Relaxed structures from a DFT study of interstitial B near the interface of HfO2/SiO2 on Si(001) (model 2)

They can include metastable forms and reference structures, such as a clean host or a free molecule. Learned potentials proposed many of the starting structures, and made any amorphous part.

A periodic cell (BH4Hf33O130Si122, net moment 1 μB), relaxed in r2SCAN:
290
Lattice="10.8885 0 0 0 10.8885 0 -0.2638 -0.329 39.0348" pbc="T T T"
O 7.863 7.935 0.213
O 2.681 8.033 0.242
O 2.595 2.527 0.408
Si 7.288 1.591 0.648
Si 1.573 6.867 0.555
Si 8.94 9.126 0.56
Si 8.906 3.402 0.731
Si 6.742 6.849 0.716
Si 3.775 9.153 0.749
Si 1.507 1.388 0.827
Si 3.694 3.657 0.816
Si 10.709 7.983 1.729
Si 5.404 2.474 1.88
Si 7.952 5.197 1.918
Si 10.695 2.511 1.998
Si 2.555 5.288 2.037
Si 8.03 10.721 2.047
Si 5.293 8.014 2.115
Si 2.615 10.676 2.082
Si 9.398 6.598 3.2
Si 4.04 1.158 3.34
Si 1.156 3.923 3.346
Si 6.633 3.874 3.34
Si 1.148 9.286 3.277
Si 9.449 1.108 3.407
Si 3.947 6.59 3.406
Si 6.64 9.406 3.418
Si 2.605 2.542 4.64
Si 8.056 7.965 4.633
Si 8.034 2.512 4.68
Si 5.297 5.214 4.732
Si 10.705 5.282 4.685
Si 2.536 7.963 4.676
Si 10.779 10.635 4.737
Si 5.296 10.717 4.791
Si 1.27 1.153 6.022
Si 9.376 3.887 6.043
Si 6.689 6.603 6.021
Si 6.688 1.185 6.088
Si 3.93 3.872 6.078
Si 1.204 6.606 6.051
Si 3.903 9.316 6.061
Si 9.389 9.296 6.068
Si 5.324 2.535 7.434
Si 10.775 2.514 7.368
Si 8.025 5.247 7.404
Si 2.57 5.252 7.413
Si 5.301 7.948 7.382
Si 10.754 7.95 7.428
Si 2.582 10.689 7.427
Si 8.032 10.681 7.416
Si 9.411 1.165 8.748
Si 3.968 1.151 8.759
Si 1.222 3.875 8.757
Si 6.683 3.906 8.796
Si 3.944 6.605 8.778
Si 9.388 6.589 8.77
Si 1.22 9.319 8.783
Si 6.664 9.299 8.752
Si 2.616 2.527 10.091
Si 8.092 2.553 10.128
Si 10.735 5.221 10.119
Si 5.308 5.255 10.148
Si 8.03 7.946 10.123
Si 5.316 10.665 10.102
Si 10.714 10.655 10.116
Si 2.594 7.976 10.156
Si 1.225 1.146 11.373
Si 6.721 1.138 11.396
Si 3.971 3.863 11.491
Si 1.187 6.587 11.465
Si 6.689 6.601 11.512
Si 3.978 9.341 11.517
Si 9.358 9.298 11.518
Si 9.43 3.905 11.569
Si -0.018 2.48 12.811
Si 5.403 2.463 12.769
Si 2.562 5.237 12.796
Si 2.547 10.739 12.773
Si 7.997 10.705 12.845
Si 8.01 5.256 12.94
Si 10.705 7.909 12.872
Si 5.383 8.002 12.877
Si 9.456 1.145 14.119
Si 3.933 1.216 14.101
Si 3.966 6.594 14.1
Si 1.225 9.327 14.109
Si 1.333 3.808 14.233
Si 6.686 3.775 14.254
Si 6.635 9.441 14.329
Si 9.313 6.651 14.372
Si 4.921 4.87 15.327
Si 3.36 3.085 15.434
Si 10.504 4.882 15.384
Si 2.777 8.138 15.378
Si 8.342 2.615 15.547
Si 4.85 10.504 15.544
Si 10.615 10.506 15.451
Si 8.253 8.421 15.704
O 9.383 3.819 15.917
O 3.84 9.265 15.921
O 9.497 9.435 16.032
H 0.373 0.259 16.629
H 5.219 5.22 16.746
O 0.433 5.269 16.718
O 2.055 7.427 16.651
O 8.031 1.829 16.943
O 5.056 0.372 16.983
O 3.797 2.687 16.998
O 7.541 8.263 17.191
Si 1.183 6.404 17.526
Si 4.647 1.651 17.906
O 0.009 7.258 18.231
Si 7.598 1.399 18.447
O 2.161 5.551 18.508
O 7.543 10.651 18.517
O 6.08 2.023 18.615
Si 7.575 9.04 18.621
O 3.904 7.371 19.04
O 3.575 1.438 19.131
O 8.903 8.565 19.425
O 4.18 9.908 19.374
O 8.665 1.95 19.543
O 6.335 8.464 19.528
Si 10.341 7.839 19.616
Si 3.099 6.113 19.681
Si 4.752 8.482 19.851
Si 3.652 0.274 20.218
O 4.221 5.112 20.235
O 0.58 8.719 20.296
O 10.47 3.738 20.566
O 9.953 6.552 20.594
Si 9.665 2.322 20.802
O 6.826 5.708 20.802
O 2.04 6.491 20.881
O 2.254 10.703 20.945
O -0.117 1.097 21.01
Si 5.436 5.048 21.301
O 4.618 0.655 21.438
O 4.225 8.303 21.393
O 5.58 3.497 21.698
Hf 8.273 6.633 21.745
Hf 1.995 8.432 21.686
Hf 0.27 5.166 21.827
O 7.007 10.453 21.82
Si 1.057 0.482 21.93
O 8.785 2.354 22.175
O 9.085 8.653 22.287
Si 5.649 0.163 22.542
O 6.798 7.88 22.604
Si 7.646 9.282 22.742
O 0.717 9.945 22.687
O 9.23 5.345 22.819
O 5.081 5.698 22.806
O 0.595 7.261 22.933
O 1.719 1.498 22.956
O 0.033 3.616 23.057
O 2.065 4.95 23.114
O 6.01 1.427 23.51
O 2.905 8.12 23.51
Hf 5.434 3.513 23.638
Hf 4.919 7.7 23.635
O 5.254 9.882 23.611
Hf 9.145 3.245 23.908
Hf 10.434 8.754 23.956
Hf 1.645 3.123 24.143
O 7.899 9.843 24.247
O 7.247 3.957 24.258
O 3.703 2.869 24.361
Hf 2.021 6.482 24.458
O 8.986 7.562 24.825
O -0.096 2.325 25.245
O 3.856 6.551 25.224
O 6.187 7.51 25.243
Hf 6.628 0.412 25.304
O 8.274 1.831 25.285
O 0.66 5.185 25.312
O -0.085 10.175 25.372
O 0.693 7.765 25.566
O 5.325 4.419 25.908
O 9.192 4.355 25.878
Hf 9.978 6.246 26.044
O 5.838 2.012 26.174
O 2.029 3.346 26.158
Hf 7.663 8.573 26.261
Hf 9.797 0.802 26.352
Hf 7.244 3.597 26.387
O 5.605 10.076 26.425
Hf 3.931 2.828 26.491
O 8.162 10.521 26.624
Hf 5.329 6.307 26.774
Hf 0.223 3.644 27.036
Hf 1.032 9.331 27.049
O 3.347 1.09 27.237
O 9.247 7.748 27.31
O 2.951 9.077 27.337
O 7.2 5.364 27.384
O 9.736 2.267 27.784
O -0.181 5.522 27.825
O 6.522 7.845 27.756
O 0.056 -0.008 27.896
Hf 4.48 10.394 28.126
O 3.892 6.413 28.179
O 7.264 2.862 28.334
O 3.725 3.633 28.306
O 1.117 2.669 28.574
O 0.861 8.053 28.568
O 6.516 10.371 29.055
O 4.79 1.224 29.245
Hf 9.998 7.101 29.178
Hf 2.881 1.936 29.3
Hf 2.826 7.835 29.252
O 2.622 -0.205 29.412
Hf 7.121 4.679 29.397
O 4.553 8.803 29.535
Hf 10.592 1.461 29.624
Hf 6.691 1.411 29.668
Hf 6.511 8.311 29.735
Hf 4.207 4.949 29.831
O 8.896 5.529 29.765
O 8.687 8.49 29.916
O 6.058 6.334 30.042
O 8.655 0.86 30.198
O 5.658 3.475 30.284
O 2.708 6.184 30.44
O -0.074 10.447 30.703
O 1.495 1.502 30.806
O 3.015 3.472 30.804
O 10.48 3.034 31.012
O -0.143 6.628 30.972
O 2.112 8.474 31.131
Hf 8.959 10.072 31.248
O 7.855 3.875 31.341
Hf 1.966 10.429 31.368
Hf 9.73 4.84 31.561
O 6.997 9.206 31.614
O 6.355 1.275 31.732
O 3.86 0.072 31.865
Hf 1.612 3.062 32.135
O 5.008 5.084 32.209
Hf 1.564 6.763 32.179
Hf 6.184 3.421 32.325
O 0.816 4.831 32.496
Si 5.151 0.574 32.628
O 5.292 7.739 32.754
Si 6.368 8.882 33.09
O 1.263 0.208 33.177
O 8.99 10.361 33.222
O 8.985 5.422 33.301
Si 4.676 6.309 33.252
O 4.767 2.017 33.373
O 3.102 6.443 33.383
O 0.552 7.818 33.518
O 5.716 10.295 33.586
B 3.39 2.168 33.691
O 7.532 8.465 34.14
O 6.683 3.755 34.184
O 0.761 2.544 34.317
Si 1.456 1.015 34.524
O 5.412 6.035 34.648
Si 8.643 9.596 34.62
O 3.041 1.373 34.757
Si 9.109 5.368 34.904
Si 0.099 7.771 35.05
Si 6.343 4.878 35.276
O 9.999 9.038 35.306
O 9.797 3.968 35.37
O 10.064 6.52 35.446
Si 0.434 3.562 35.613
O 1.438 4.816 35.725
O 7.738 5.526 35.74
O 0.803 0.327 35.819
O 7.892 10.433 35.802
O 1.395 7.522 36.027
O 5.5 4.318 36.526
Si 1.824 6.091 36.687
O 0.599 2.646 36.938
O 3.429 6.044 36.925
Si 0.183 1.084 37.113
O 9.47 1.041 37.176
Si 8.285 -0.051 37.318
Si 4.595 5.131 37.585
O 7.043 0.636 38.127
O 1.028 5.889 38.108
O 8.887 9.579 38.169
O 0.771 0.403 38.441
H 9.025 3.466 38.385
O 3.909 3.979 38.455
O 5.589 6.056 38.466
H 4.151 9.433 38.589

A periodic cell (BH4Hf33O130Si122, charge -1), relaxed in r2SCAN:
290
Lattice="10.8885 0 0 0 10.8885 0 -0.2638 -0.329 39.0348" pbc="T T T"
O 7.92 7.969 0.214
O 2.715 8.05 0.287
O 2.635 2.552 0.391
Si 8.993 9.155 0.595
Si 7.341 1.615 0.655
Si 1.612 6.895 0.668
Si 6.81 6.876 0.736
Si 1.551 1.407 0.822
Si 8.953 3.422 0.757
Si 3.816 9.173 0.789
Si 3.705 3.69 0.868
Si 10.744 8.02 1.789
Si 5.447 2.504 1.881
Si 8.003 5.224 1.94
Si 10.743 2.522 2.01
Si 2.584 5.301 2.12
Si 5.342 8.026 2.13
Si 2.654 10.707 2.097
Si 8.068 10.748 2.063
Si 9.435 6.623 3.24
Si 1.193 9.326 3.313
Si 9.49 1.132 3.427
Si 4.082 1.192 3.352
Si 1.179 3.929 3.394
Si 6.673 3.899 3.353
Si 3.998 6.618 3.446
Si 6.682 9.427 3.436
Si 8.074 2.539 4.685
Si 2.648 2.564 4.661
Si 10.735 5.303 4.717
Si 2.581 7.997 4.694
Si 8.094 7.991 4.655
Si 5.345 5.238 4.753
Si 5.334 10.744 4.798
Si 10.818 10.668 4.762
Si 1.311 1.184 6.045
Si 6.73 6.632 6.042
Si 6.727 1.214 6.094
Si 3.97 3.899 6.095
Si 9.403 3.91 6.066
Si 1.247 6.637 6.064
Si 3.942 9.348 6.077
Si 9.429 9.323 6.086
Si 10.812 2.546 7.374
Si 5.364 2.562 7.436
Si 2.609 5.28 7.415
Si 8.06 5.275 7.416
Si 5.336 7.976 7.386
Si 10.798 7.98 7.431
Si 2.621 10.717 7.436
Si 8.069 10.711 7.417
Si 9.448 1.195 8.749
Si 4.007 1.181 8.761
Si 1.261 3.906 8.761
Si 6.719 3.932 8.803
Si 3.978 6.636 8.78
Si 9.434 6.617 8.768
Si 1.26 9.348 8.79
Si 6.702 9.326 8.75
Si 2.655 2.558 10.077
Si 8.135 2.585 10.12
Si 5.336 5.28 10.137
Si 10.773 5.25 10.111
Si 2.633 8.008 10.146
Si 8.077 7.978 10.098
Si 5.354 10.693 10.089
Si 10.75 10.689 10.111
Si 1.259 1.191 11.367
Si 6.759 1.168 11.379
Si 3.999 3.888 11.482
Si 1.22 6.624 11.453
Si 6.735 6.633 11.475
Si 9.391 9.329 11.503
Si 4.011 9.378 11.503
Si 9.469 3.938 11.564
Si 5.435 2.489 12.737
Si 0.025 2.53 12.807
Si 2.591 5.263 12.765
Si 10.731 7.942 12.843
Si 5.438 8.04 12.822
Si 8.037 10.739 12.815
Si 2.576 10.77 12.751
Si 8.038 5.284 12.904
Si 4.032 6.619 14.021
Si 9.496 1.173 14.096
Si 3.962 1.252 14.075
Si 1.252 9.352 14.085
Si 6.719 3.799 14.219
Si 1.376 3.862 14.241
Si 9.335 6.679 14.334
Si 6.668 9.478 14.292
Si 4.958 4.905 15.284
Si 2.849 8.156 15.279
Si 3.396 3.127 15.394
Si 10.513 4.922 15.373
Si 10.642 10.528 15.427
Si 8.369 2.644 15.502
Si 4.879 10.53 15.498
Si 8.284 8.452 15.649
O 9.412 3.835 15.911
O 3.879 9.284 15.889
O 9.51 9.475 16.03
O 2.2 7.347 16.541
H 0.398 0.274 16.614
H 5.267 5.277 16.699
O 0.328 5.376 16.764
O 8.037 1.871 16.918
O 5.075 0.372 16.969
O 3.814 2.712 16.976
O 7.572 8.284 17.165
Si 1.211 6.493 17.446
Si 4.651 1.662 17.862
O 0.148 7.559 18.068
Si 7.598 1.433 18.404
O 2.097 5.644 18.519
O 7.617 10.678 18.506
O 6.076 2.021 18.604
Si 7.593 9.074 18.569
O 3.582 1.446 19.104
O 4.003 7.339 19.056
O 4.143 9.902 19.388
O 8.62 1.999 19.54
Si 10.435 7.924 19.495
O 6.369 8.54 19.536
O 8.867 8.48 19.453
Si 3.084 6.145 19.672
Si 4.78 8.501 19.854
Si 3.656 0.306 20.205
O 4.111 5.052 20.25
O 10.086 6.558 20.337
O 0.56 8.84 20.295
O 6.684 5.838 20.609
O 10.462 3.671 20.659
Si 9.644 2.26 20.787
O 10.726 1.007 20.874
O 2.073 6.625 20.868
O 2.268 -0.128 20.979
Si 5.408 5.073 21.219
Hf 8.212 6.899 21.268
O 4.625 0.691 21.428
O 4.267 8.35 21.407
O 5.674 3.551 21.664
Hf 1.997 8.503 21.666
Hf 0.091 5.245 21.784
Si 0.994 0.508 21.878
O 7.019 10.549 21.862
O 8.836 2.201 22.209
O 9.082 8.762 22.246
O 9.074 5.691 22.444
O 6.788 7.947 22.5
Si 5.644 0.237 22.557
O 5.063 5.719 22.746
Si 7.635 9.329 22.736
O 0.713 10.004 22.711
O 1.491 1.664 22.855
O 0.584 7.319 22.899
O 1.942 4.971 23.02
O 10.643 3.925 23.286
Hf 4.912 7.719 23.541
O 2.906 8.153 23.486
O 5.953 1.484 23.56
Hf 5.394 3.606 23.6
O 5.267 9.946 23.638
Hf 10.397 8.747 23.911
Hf 9.032 3.021 23.978
Hf 1.498 3.218 24.114
O 3.608 2.972 24.269
O 7.236 3.886 24.292
O 7.874 9.806 24.274
Hf 1.986 6.486 24.38
O 9.015 7.52 24.822
O 10.641 2.236 25.228
O 3.817 6.532 25.151
O 6.155 7.491 25.179
Hf 6.522 0.317 25.33
O 8.155 1.718 25.423
O 0.785 5.107 25.383
O -0.12 10.109 25.407
O 0.689 7.712 25.55
O 5.254 4.407 25.793
O 9.112 4.327 25.974
Hf 10.022 6.17 26.011
O 1.915 3.074 26.134
O 5.735 1.94 26.225
Hf 7.692 8.455 26.204
Hf 9.726 0.689 26.404
Hf 3.878 2.825 26.363
Hf 7.133 3.505 26.412
O 5.487 10.029 26.46
Hf 5.226 6.329 26.687
O 8.113 10.379 26.668
Hf 0.157 3.547 27.036
Hf 1.038 9.251 27.034
O 9.163 7.508 27.327
O 2.954 9.006 27.26
O 3.363 1.117 27.353
O 6.819 5.159 27.545
O 6.509 7.752 27.693
O 9.711 2.155 27.837
O -0.134 5.432 27.82
O 0.069 -0.084 27.928
O 3.83 3.74 28.191
O 3.893 6.427 28.208
Hf 4.43 10.325 28.178
O 7.211 2.698 28.402
O 0.815 7.958 28.542
O 1.079 2.667 28.594
O 6.503 10.294 29.042
Hf 2.975 2.143 29.191
Hf 10.035 6.916 29.174
Hf 2.764 7.959 29.336
O 2.584 10.133 29.436
O 4.658 1.043 29.488
Hf 7.164 4.505 29.484
O 4.635 8.668 29.538
Hf 10.645 1.355 29.619
Hf 6.64 1.261 29.746
Hf 6.565 8.214 29.665
O 8.969 5.248 29.756
Hf 4.144 5.069 29.861
O 6.073 6.184 29.943
O 8.761 8.371 29.887
O 8.636 0.749 30.245
O 5.531 3.463 30.231
O 2.726 6.263 30.513
O 1.715 1.393 30.624
O 2.857 3.622 30.663
O -0.024 10.454 30.786
O -0.179 6.446 31.008
O 10.575 2.824 31.137
O 1.928 8.404 31.259
Hf 9.015 9.959 31.26
O 7.741 3.754 31.433
Hf 2.055 10.363 31.374
Hf 9.751 4.653 31.617
O 7.076 9.062 31.583
O 6.165 1.256 31.825
O 3.947 10.571 31.967
Hf 1.67 2.891 32.131
O 4.927 5.113 32.106
Hf 5.936 3.336 32.295
Hf 1.512 6.651 32.263
O 0.844 4.67 32.499
O 5.351 7.656 32.731
Si 5.126 0.373 32.822
O 1.487 0.727 33.049
O 3.684 2.727 33.021
Si 6.488 8.73 33.077
Si 4.664 6.274 33.237
O 9.018 10.279 33.227
O 9 5.317 33.309
O 3.101 6.452 33.429
O 0.475 7.65 33.605
O 5.909 10.122 33.652
B 4.042 1.673 33.822
O 7.66 8.31 34.122
O 6.364 3.492 34.194
O 1.195 2.727 34.412
Si 1.703 1.149 34.59
O 5.463 5.926 34.579
Si 8.663 9.53 34.641
O 3.298 1.23 34.891
Si 9.128 5.251 34.916
Si 0.039 7.697 35.146
O 9.965 3.91 35.292
Si 6.251 4.694 35.264
O 10.033 9.031 35.344
O 9.934 6.486 35.533
O 0.901 0.398 35.745
Si 0.602 3.634 35.68
O 7.721 5.178 35.685
O 1.513 4.93 35.832
O 7.894 10.353 35.816
O 1.331 7.553 36.127
O 5.388 4.296 36.547
Si 1.873 6.181 36.825
O 0.678 2.66 36.961
O 3.485 6.184 36.995
O 9.536 1.007 37.052
Si 0.245 1.094 37.085
Si 8.341 -0.064 37.314
Si 4.61 5.199 37.644
O 7.126 0.667 38.115
O 1.069 5.911 38.211
O 8.965 9.602 38.19
O 0.822 0.42 38.413
H 9.075 3.468 38.403
O 5.707 6.061 38.446
O 3.864 4.107 38.528
H 4.176 9.437 38.609

A periodic cell (BH4Hf33O130Si122, charge +3), relaxed in HSE06:
290
Lattice="10.8885 0 0 0 10.8885 0 -0.2638 -0.329 39.0348" pbc="T T T"
O 7.94 7.965 0.19
O 2.73 8.056 0.236
O 2.638 2.553 0.349
Si 1.629 6.905 0.629
Si 9 9.154 0.588
Si 7.316 1.614 0.674
Si 6.84 6.869 0.723
Si 1.556 1.414 0.795
Si 8.943 3.415 0.756
Si 3.721 3.677 0.826
Si 3.828 9.175 0.754
Si 10.757 8.017 1.765
Si 5.438 2.505 1.89
Si 8.017 5.222 1.941
Si 10.747 2.521 1.992
Si 2.602 5.301 2.07
Si 5.35 8.021 2.095
Si 2.658 10.703 2.062
Si 8.07 10.742 2.055
Si 9.452 6.621 3.223
Si 4.075 1.182 3.336
Si 6.677 3.901 3.344
Si 1.202 9.324 3.286
Si 9.498 1.126 3.406
Si 1.194 3.934 3.356
Si 4.009 6.611 3.411
Si 6.682 9.417 3.415
Si 2.648 2.562 4.643
Si 8.1 7.987 4.638
Si 8.081 2.535 4.671
Si 5.347 5.236 4.74
Si 10.752 5.3 4.696
Si 2.591 7.989 4.669
Si 10.825 10.661 4.742
Si 5.336 10.736 4.779
Si 1.313 1.178 6.024
Si 9.416 3.908 6.043
Si 1.257 6.633 6.044
Si 6.735 6.627 6.023
Si 6.731 1.206 6.073
Si 3.974 3.894 6.076
Si 3.948 9.341 6.057
Si 9.434 9.319 6.066
Si 10.817 2.538 7.362
Si 5.369 2.556 7.423
Si 2.614 5.276 7.404
Si 8.067 5.27 7.4
Si 5.343 7.972 7.375
Si 10.803 7.975 7.418
Si 2.625 10.712 7.42
Si 8.074 10.706 7.405
Si 4.011 1.175 8.746
Si 9.451 1.19 8.736
Si 1.265 3.9 8.746
Si 6.706 9.324 8.737
Si 6.723 3.927 8.786
Si 3.984 6.631 8.766
Si 9.438 6.612 8.753
Si 1.261 9.348 8.777
Si 2.657 2.549 10.074
Si 8.136 2.578 10.115
Si 10.777 5.243 10.102
Si 5.343 5.277 10.13
Si 2.635 8 10.141
Si 8.079 7.973 10.095
Si 5.358 10.689 10.083
Si 10.755 10.688 10.107
Si 1.262 1.185 11.367
Si 6.762 1.16 11.374
Si 1.226 6.61 11.443
Si 4.007 3.884 11.474
Si 6.735 6.627 11.47
Si 9.397 9.326 11.496
Si 4.016 9.369 11.494
Si 9.473 3.93 11.554
Si 5.443 2.483 12.743
Si 0.024 2.523 12.816
Si 2.597 5.26 12.773
Si 10.741 7.932 12.841
Si 5.439 8.03 12.829
Si 8.04 10.734 12.822
Si 2.58 10.76 12.753
Si 8.039 5.28 12.901
Si 4.032 6.612 14.033
Si 3.966 1.245 14.071
Si 9.499 1.166 14.105
Si 1.256 9.343 14.085
Si 6.726 3.797 14.219
Si 1.367 3.864 14.246
Si 9.335 6.675 14.325
Si 6.668 9.47 14.294
Si 4.961 4.891 15.285
Si 2.848 8.151 15.296
Si 3.393 3.115 15.393
Si 10.509 4.929 15.383
Si 10.648 10.519 15.431
Si 8.376 2.644 15.513
Si 4.881 10.526 15.501
Si 8.286 8.446 15.657
O 9.414 3.839 15.909
O 3.881 9.282 15.882
O 9.517 9.461 16.018
H 0.403 0.258 16.621
O 2.198 7.363 16.575
H 5.252 5.248 16.706
O 0.31 5.406 16.773
O 8.048 1.876 16.935
O 5.076 0.363 16.976
O 3.812 2.701 16.973
O 7.588 8.293 17.186
Si 1.194 6.513 17.457
Si 4.654 1.658 17.853
O 0.138 7.577 18.102
Si 7.598 1.436 18.408
O 7.629 10.681 18.544
O 6.074 2.013 18.608
O 2.049 5.66 18.558
Si 7.585 9.081 18.582
O 3.584 1.446 19.102
O 3.969 7.338 19.106
O 4.107 9.886 19.419
Si 10.415 7.932 19.515
O 6.353 8.544 19.549
O 8.838 8.464 19.506
O 8.613 2.011 19.56
Si 3.048 6.142 19.696
Si 4.77 8.499 19.87
Si 3.642 0.312 20.198
O 4.078 5.057 20.281
O 0.536 8.827 20.348
O 10.072 6.566 20.371
O 6.672 5.835 20.644
O 10.477 3.685 20.674
Si 9.64 2.281 20.783
O 10.714 1.029 20.92
O 2.045 6.608 20.921
O 2.257 -0.12 20.993
Si 5.384 5.077 21.223
Hf 8.201 6.891 21.282
O 4.608 0.686 21.433
O 4.27 8.345 21.44
O 5.632 3.554 21.677
Hf 1.996 8.513 21.67
Hf 0.101 5.261 21.76
Si 0.998 0.522 21.889
O 7.027 10.566 21.888
O 8.84 2.268 22.222
O 9.072 8.768 22.308
Si 5.638 0.253 22.544
O 9.073 5.663 22.46
O 6.785 7.958 22.529
O 0.717 10.02 22.737
O 5.053 5.716 22.768
Si 7.619 9.343 22.764
O 1.505 1.663 22.883
O 0.574 7.334 22.969
O 1.988 4.979 23.117
O 10.692 3.96 23.297
O 5.942 1.509 23.549
Hf 4.906 7.724 23.529
O 2.906 8.149 23.508
Hf 5.355 3.619 23.59
O 5.284 9.981 23.659
Hf 9.026 3.148 23.935
Hf 10.403 8.788 23.912
Hf 1.514 3.21 24.118
O 3.624 2.924 24.338
O 7.184 3.938 24.31
O 7.855 9.832 24.306
Hf 1.973 6.509 24.412
O 9 7.603 24.919
O 10.655 2.326 25.246
O 3.815 6.542 25.183
O 6.155 7.495 25.219
Hf 6.523 0.372 25.278
O 8.173 1.783 25.352
O -0.102 10.17 25.426
O 0.718 5.199 25.463
O 0.676 7.774 25.616
O 5.227 4.382 25.881
O 9.102 4.403 25.985
Hf 9.991 6.263 26.086
O 1.931 3.188 26.164
Hf 7.629 8.545 26.237
Hf 9.721 0.76 26.348
O 5.766 1.952 26.275
Hf 3.862 2.786 26.423
Hf 7.138 3.55 26.398
O 5.558 10.014 26.441
Hf 5.218 6.309 26.668
O 8.101 10.479 26.664
Hf 0.164 3.625 27.038
Hf 1.023 9.297 27.042
O 3.295 1.029 27.26
O 9.118 7.645 27.423
O 2.938 8.948 27.352
O 6.862 5.205 27.544
O 9.72 2.204 27.801
O 6.441 7.773 27.753
O 0 -0.063 27.95
O 10.673 5.509 27.903
Hf 4.445 10.29 28.109
O 3.888 6.257 28.212
O 3.762 3.554 28.334
O 7.305 2.785 28.374
O 1.067 2.676 28.611
O 0.807 8.02 28.578
O 6.473 10.231 29.094
Hf 2.851 1.851 29.221
Hf 9.983 7.023 29.22
Hf 2.781 7.701 29.215
O 4.763 1.104 29.265
O 2.603 10.547 29.389
Hf 10.563 1.338 29.528
Hf 7.175 4.557 29.488
O 4.493 8.675 29.536
Hf 6.675 1.32 29.608
Hf 6.431 8.18 29.675
O 8.901 5.42 29.828
Hf 4.113 4.804 29.936
O 5.946 6.107 29.97
O 8.639 0.754 30.18
O 8.523 8.326 30.167
O 5.673 3.364 30.281
O 2.674 6.053 30.46
O 1.454 1.345 30.662
O -0.091 10.306 30.81
O 2.961 3.292 30.889
O -0.145 6.546 31.014
O 10.502 2.888 31.145
O 2.099 8.362 31.111
Hf 8.957 10.004 31.286
Hf 2.024 10.326 31.289
O 7.867 3.758 31.407
Hf 9.744 4.777 31.632
O 6.322 1.155 31.726
O 6.597 9.463 31.701
O 3.973 -0.198 31.767
Hf 1.41 2.831 32.095
Si 5.48 -0.156 32.205
O 4.986 4.891 32.216
Hf 1.578 6.666 32.23
Hf 6.188 3.242 32.37
O 0.839 4.705 32.472
O 5.464 7.509 32.69
O 1.608 0.686 33.056
O 8.94 10.32 33.234
O 8.983 5.454 33.29
Si 4.747 6.135 33.259
Si 6.339 8.713 33.257
O 3.19 6.387 33.351
O 4.669 2.076 33.512
O 0.649 7.77 33.565
O 5.586 10.103 33.723
O 7.623 8.375 34.128
O 6.715 3.598 34.194
B 4.087 1.487 34.423
O 1.389 2.705 34.384
Si 1.64 1.069 34.612
O 5.561 5.909 34.607
Si 8.679 9.567 34.669
Si 9.222 5.303 34.882
O 10.083 3.929 35.081
Si 0.166 7.743 35.103
O 3.22 0.93 35.179
Si 6.43 4.731 35.311
O 10.061 9.017 35.271
O 10.11 6.491 35.447
Si 0.678 3.664 35.625
O 0.704 0.412 35.686
O 1.596 4.94 35.785
O 7.873 5.281 35.751
O 7.903 10.373 35.824
O 1.451 7.576 36.08
O 5.507 4.26 36.52
Si 1.958 6.192 36.806
O 0.664 2.673 36.878
O 3.567 6.135 36.949
Si 0.159 1.137 37.089
O 9.458 1.074 37.082
Si 8.301 -0.04 37.355
Si 4.685 5.15 37.626
O 7.064 0.663 38.12
O 1.112 5.923 38.153
O 8.958 9.623 38.178
O 0.809 0.458 38.362
H 9.045 3.467 38.397
O 5.764 6.018 38.423
O 3.926 4.035 38.46
H 4.188 9.444 38.575
